HNMe2 adsorbed on bare tetragonal W2N(001), of the β-Mo2N type, molecularly adsorbed at 0.68 per nm² by r2SCAN+rVV10 (remark: the surface is metastable, as it has a lower form) → total Bader charge summed over the adsorbate atoms, net of nuclear charge 0.02 e, work function shift upon adsorption -0.58 eV
amorphous indium-zinc oxide (1:5 In:Zn), O atom (of a hydroxyl; neighbours Zn at 1.99 Å (which has 4 O), Zn at 2.07 Å (4 O), In at 2.17 Å (5 O); H at 1.022 Å; 1.02 Å from the defect) at interstitial H (charge +1; as a hydroxyl; nearest metals Zn at 2.4 Å, Zn at 2.5 Å, Zn at 2.5 Å, Zn at 2.6 Å and In at 2.7 Å), broadened by 1 eV, energy scale aligned to the experimental peak of ZnO by r2SCAN with half a core hole (remark: not checked against measurements; a learned potential made the glass) → O K-edge XAS peak cross-section (1st of 3 peaks) 0.82 Mb, O K-edge absorption cross section at the 2nd of 3 peaks 1.30 Mb, peak absorption cross section σ_peak at the oxygen K edge (3rd peak out of 3) 0.68 Mb
amorphous In-Ga oxide (In:Ga = 3:1), O atom (bonded to 3 In and 1 Ga at 2.02 to 2.64 Å), defect-free, quenched sample 5 by LAK on r2SCAN geometries (remark: such values missed their lab check; a learned potential made the glass) → C_Q (e²qQ/h) of ¹⁷O 2.43 MHz
Be_Ti substitutional defect in amorphous TiB2, mean across local environments, one per site by RPBE on r2SCAN geometries (remark: not checked against measurements; a learned potential made the glass; some hops differ from the host atom's; some hops end in hardly any well; sites were chosen for an easy hop of the host's atom) → Q − Q_self for the vacancy hop, with Ti as the self-diffusing atom (barrier difference less binding) -1.28 eV
amorphous In-Ga-Zn oxide (In:Ga:Zn = 1:4:1), O atom (neighbours Ga at 1.78 Å (which has 4 O), Zn at 1.91 Å (5 O), Zn at 2.02 Å (5 O)), defect-free, quenched sample 5, 1 eV broadening, energy scale calibrated to ZnO's measured peak by r2SCAN with half a core hole (remark: such values missed their lab check; a learned potential made the glass) → leading-edge position of the O K-edge XAS at σ_abs = 0.25 Mb 532.25 eV, O K-edge XAS intensity-weighted average energy (IWAE, 528–548 eV) 539.16 eV, O K-edge XAS peak position (1st of 4 peaks) 535.5 eV, O K-edge NEXAFS peak energy (2nd peak out of 4) 540.8 eV, position of the 3rd of 4 oxygen K-edge X-ray absorption peaks 544.0 eV, O K-edge NEXAFS peak position (4th of 4) 546.9 eV
rutile tin(IV) oxide, Ag_Sn, charge 0, spin 1/2, about C2h symmetry, nucleus: O with 1 Ag at 2.02 Å and 2 Sn at 2.08 Å, 2.02 Å from the atom with the most spin, mean of 2 alike by r2SCAN on HSE06 geometries (remark: in a test radical the isotropic part was over 25% off the all-electron value) → isotropic hyperfine interaction with the oxygen-17 nucleus -21.5 MHz, anisotropic part b of the ¹⁷O hyperfine interaction (A∥ = a_iso + 2b) -5.55 MHz
the gas-phase dissociation TaCl4(hfac) → TaCl4 + hfac, hfac: hexafluoroacetylacetonato by r2SCAN-D4//ωB97X-D3(BJ) (remark: not checked against measurements) → 0 K bond dissociation energy 4.31 eV
Si dangling bond (backed by two O and one Si) with Al in place of the Si near the interface of SiO2 on Si(001) (model 2), 0.9 Å into the a-SiO2 from interface 1 by HISS (remark: one site in one model; a metastable level in HSE06; the defect moves or rebonds away from this site; the carrier is trapped on other atoms nearby; the same calculation in HSE06 missed its lab check) → Et − Ev (0/-1), Si 1.15 eV
PdSi (space group Pnma), MnP-type structure, axes b < a < c, in tension along [100], other stresses relaxed by PBEsol (remark: past the first instability in r2SCAN) → true tensile stress at 23.1% strain 14.3 GPa, true tensile stress at 23.8% strain 13.8 GPa, true tensile stress at 25% strain 11.1 GPa
non-crystalline In–Ga–Zn oxide with [In]:[Ga]:[Zn] = 3:2:1, Ga atom (bonded to 4 O; 3.73 Å from the defect) at an O vacancy (charge +2; the missing O was bonded to 1 In and 2 Ga; nearest metals Ga at 1.9 Å, Ga at 2.1 Å, In at 2.1 Å, In at 3.3 Å and Ga at 3.5 Å) by LAK on r2SCAN geometries (remark: such values missed their lab check; a learned potential made the glass; includes a lasting rearrangement of the glass) → ⁷¹Ga QCC (C_Q) -33.6 MHz
Si₂Ge≡Si• defect at the SiO2/Si0.5Ge0.5(001) interface, Si0.5Ge0.5 pseudomorphic to Si, 0.8 Å into the Si0.5Ge0.5 from interface 2, total charge 0, reaction: Si-H + HF → Si-F + H2 by r2SCAN + harmonic transition-state theory (remark: one path at one site in one model; the reactants have a lower arrangement; only H's modes are counted; no tunnelling; not checked against measurements) → forward kinetic isotope effect, kH/kD, at 125 °C 3.3, forward kinetic isotope effect, kH/kD, at 400 °C 2.3
HfO2(-111) (monoclinic, hydroxylated, 2.3 terminal OH nm⁻² + 2.3 bridging OH nm⁻²), surface Hf atom (bonded to 6 O and H, and to C of the adsorbate; 1.8 Å below the adsorbate-free surface's top heavy atom) beside intact adsorbed AlHMe2, adsorption density 0.76 nm⁻² by r2SCAN+rVV10 (remark: a bond of the surface opens) → min. Hf-O bond distance 2.05 angstrom, distance from Hf to its farthest bonded O neighbor 2.27 angstrom, bonded Hf–H distance 2.32 angstrom, bond length between surface Hf and adsorbate C 2.60 angstrom